Formula; Case; Functional; Average distance from tungsten to the coordinated carboxyl oxygen [Å]; Average W–O(oxo) bond length [Å]; Mean tungsten–oxygen distance for coordinated OH⁻ [Å]; Average W–OH₂ bond length [Å]; Total number of HBs donated to the outer solvating waters; Count of accepted hydrogen bonds from outer-sphere water
[WO₂(C₂H₄O₂)(OH)₂(H₂O)](aq); "octahedral, singlet, ligand bound by 1 carboxyl O, protonated at carboxyl O; ligand, in any protonation state: acetate"; B3LYP-D4/C-PCM with 12 explicit outer waters; 2.464; 1.751; 1.923; 2.219; 4; 3